* SiO2/GaN (polar faces), Ga atom (bonded to 4 N at 1.94 to 1.97 Å; 4.9 Å from the defect's centre; 5.9 Å into the GaN from the interface at the Ga face (0001) of GaN) at interstitial H (charge -1; 5.2 Å into the GaN from the interface at the Ga face (0001) of GaN) in a stack: HSE06 hybrid DFT (remark: one small model of the interface) IAO-derived net atomic charge q(Ga) in the ground state 0.86 e